Computed values

Ni(Me-amd) adsorbed on Si-terminated NiSi2(111) precovered with 5.2 Cl per nm² (1.15 nm² cell, Me-amd: N,N'-dimethylacetamidinate) was studied in rev-vdW-DF2 (remark: this method missed its lab check on clean surfaces), where its formation energy (against Ni(s), CH4(g), NH3(g) and H2(g)) equals 2.20 eV and its change in adsorption energy from the clean surface (positive if weaker) equals -0.16 eV.
Within r2SCAN on r2SCAN+rVV10 geometries, a C atom (in C2H8NSi; bonded to 3 H and N; one of 2 alike) of reacted SiH3(NMe2) (split into C2H8NSi (on O) and H (on Si)) on dried amorphous SiO2, with strained, exposed Si and 1.4 free OH per nm² (coverage 0.69 per nm²) (remark: one small patch, and a learned potential made the glass; the surface is metastable, as it has a lower form; other products may be lower) is found to have a Bader charge of C (ground state) of 0.34 e, a Bader charge of C (with the core hole, counting its charge) of -0.73 e, an adsorbate's gain of Bader electrons with the core hole (which overstates the charge transfer) of 0.09 and a range of the initial-state C 1s shifts over the like atoms (highest less lowest) of 0.10 eV.
the reaction Ru(CH2CHCH2)2(cod)* → Ru(CH2CHCH2)(cod)* + CH2CHCH2* on Ru(0001) precovered with 1.9 CH2CHCH2 per nm² (1.59 nm² cell, cod: 1,5-cyclooctadiene) was studied in rev-vdW-DF2 (remark: this method missed its lab check on clean surfaces' barriers; the path may rise further; a lower path may have been missed; any barrier to entering the layer is left out; only an estimate, as no saddle converged), where its energy of the transition state relative to the gas-phase reactant equals -0.91 eV.
Within ωB97M-V//r2SCAN+rVV10, the reaction Hf(SCH3)3* + F* + CH3SH(g) → Hf(SCH3)4* + HF(g) at a top Hf atom (originally bonded to 6 F; already out on the surface, 6.3 Å from its lattice site) on fluorinated m-HfO₂(1̄11), F areal density 18.3 × 10¹⁴ cm⁻² (in a rebuilt form of the surface, 1.31 nm² cell) (remark: not checked against measurements; includes a rearrangement of the surface; the surface has many rebuilt forms, and lower ones may exist; the surface is metastable, as it has a lower form) is found to have a reaction energy of the ligand's uptake of 0.80 eV.
Within HSE, a Si atom (bonded to 3 Si at 2.37 to 2.44 Å; 3.2 Å from the defect's centre; 0.8 Å into the Si from the interface) at an O vacancy with added H (charge -1; 2.1 Å into the amorphous Si4O5N2 from the interface) in a stack of Si4O5N2 on Si(001) (remark: one small model of the interface) is found to have an intrinsic-atomic-orbital (IAO) charge of Si (ground state) of -0.32 e.
the elementary step CH₃N(CH₂)CH₂* → CH₂N(CH₂)CH₂* + H* on the Al/Cu-terminated η2-CuAl(001) surface, with cell axes ordered b < c < a was studied in RPBE//rev-vdW-DF2 (remark: not checked against measurements), where its reaction energy (each species adsorbed separately) equals 0.70 eV.
the gas-phase silylation Ni(Me-amd)2 + SiH4 → Ni(Me-amd)(SiH3) + HMe-amd (HMe-amd: N,N'-dimethylacetamidine, Me-amd: N,N'-dimethylacetamidinate) was studied in transition-state theory with Eckart tunneling on ωB97M-V//ωB97X-D3(BJ) (remark: not checked against measurements; needs a change of spin, so may be far slower), where its log10 of the rate constant in cm³ molecule⁻¹ s⁻¹ (100 °C, triplet path, high-pressure limit) equals -24.9, its log10 of the rate constant in cm³ molecule⁻¹ s⁻¹ (200 °C, triplet path, high-pressure limit) equals -22.1, its log10 of the rate constant in cm³ molecule⁻¹ s⁻¹ (300 °C, triplet path, high-pressure limit) equals -20.2 and its log10 of the rate constant in cm³ molecule⁻¹ s⁻¹ (400 °C, triplet path, high-pressure limit) equals -18.9.
Within HSE06 on r2SCAN geometries, an O atom (bonded to 2 In and 2 Zn; 4.00 Å from the defect) at interstitial H (charge -1; as H on metal; nearest metals Zn at 2.0 Å, In at 2.0 Å, Zn at 2.0 Å, Zn at 2.3 Å and Zn at 3.1 Å) in non-crystalline In-Zn oxide of metal composition In:Zn = 2:1 (remark: such values missed their lab check; a learned potential made the glass; it may ionize in a larger cell; usually not the lowest form at this charge; the sign means little, as η is near 1) is found to have a quadrupole coupling C_Q of ¹⁷O of 1.99 MHz.
Br diffusing interstitially in AlRh in Pm3̄m (under 1 bar of Br2, as if the solution stayed dilute and no compound formed) was studied in r2SCAN + harmonic transition-state theory (remark: not checked against measurements; the small cell strains the interstitial, raising its energy; the small cell strains the saddle, raising its energy), where its log10 of the permeability in atoms/(m s) (100 °C) equals -120.5, its log10 of the permeability in atoms/(m s) (400 °C) equals -59.0 and its log10 of the permeability in atoms/(m s) (800 °C) equals -30.5.
Within ωB97M-V/C-PCM//B3LYP-D4 with no outer waters, the aqueous equilibrium [Zr(OH)4(H2O)2] + C4H7NO4 ⇌ [Zr(C4H5NO4)(OH)2(H2O)2] + 2 H2O (ligand, in any protonation state: iminodiacetate) (remark: not checked against measurements, and ωB97M-V/SMD's mean absolute error on binding constants is 9.3 log units) is found to have a log10 of the equilibrium constant at 25 °C of 17.1.
Within TASK on r2SCAN geometries, P-doped β-Ga₂O₃ (C2/m, 8.33% of Ga sites substituted, 3.2×10²¹ cm⁻³) (periodic array of neutral dopants, site beside 4 O, at the undoped r2SCAN lattice, site symmetry m, no spin-orbit coupling) (remark: not checked against measurements; another form is close in energy, and other methods may prefer it) is found to have a shift on doping of the lowest level into which the conduction band edge splits of -2.324 eV, a spectral weight of the lowest level into which the conduction band edge splits of 17 %, a shift on doping of the second-lowest level into which the conduction band edge splits of 0.445 eV and a spectral weight of the second-lowest level into which the conduction band edge splits of 77 %.
The reaction O-H* + MgCp2 → O-Mg(C5H5)* + CpH (first ligand exchange) on hydroxylated anatase TiO2(001), with 4.7 terminal OH per nm² (1.28 nm² cell) was studied in r2SCAN+rVV10 (remark: a structure isn't fully relaxed), where its zero-point correction to the adsorption energy before reaction equals -0.05 eV.
The ligand transfer F* + AlCl(CH3)2 → Cl* + AlF(CH3)2, which hands Cl to a top Hf atom (originally bonded to 6 F) on HfOF₂ (amorphous) (1.39 nm² cell) was studied in r2SCAN+rVV10 (remark: one site of one small amorphous model), where its length of the new Cl-Hf bond in the product equals 2.30 Å.
Within harmonic transition-state theory on r2SCAN+rVV10//rev-vdW-DF2, SiH₂Cl₂* ⟶ SiHCl₂* + H* on a 7.6 nm⁻² Si-precovered, Si-terminated IrSi(011) surface (b < a < c) (1.57 nm² cell) (remark: the same calculation in rev-vdW-DF2 missed its lab check on clean surfaces' barriers; a pose with a barely broken bond is lower; an adsorbed state may be short-lived) is found to have a log10 of the backward rate constant in s⁻¹ (300 °C, per site at unit coverages) of 0.9.
Within r2SCAN+rVV10, wurtzite Zn₀.₆₇Mg₀.₃₃O(0001) sandwiched between short-circuited N-terminated MoN(0001) electrodes (8 cation planes thick, ordered alloy with zigzag chains of the rarer cation, NiAs-type MoN strained to fit the film, abrupt single-domain model, at the interface that the polarization points toward) (remark: not checked against measurements; an electrode reconstructed) is found to have an areal density of contacts from the film's Mg to the electrode's Mo of 3.7 per nm², a shortest length of contacts from the film's Mg to the electrode's Mo of 3.17 Å, a mean length of contacts from the film's Mg to the electrode's Mo of 3.17 Å, an areal density of contacts from the film's Zn to the electrode's Mo of 3.7 per nm², a shortest length of contacts from the film's Zn to the electrode's Mo of 3.29 Å and a mean length of contacts from the film's Zn to the electrode's Mo of 3.29 Å.
Within rev-vdW-DF2, AlEt3 adsorbed on θ-TaN(0001), with a full layer of NH in the places of the next N (coverage 1.12 per nm², intact) (remark: not checked against measurements; an idealized termination; counts from the monomer, though the vapour can be largely dimers) is found to have an adsorption energy (negative if bound) of -0.80 eV.